{"compound": "Li2BeBr4", "space_group": "I-42m", "method": "r2SCAN+rVV10 shifted to the HSE06 gap", "ordinary refractive index at 589 nm": 1.75, "refractive index at 589 nm for light polarized along c": 1.74}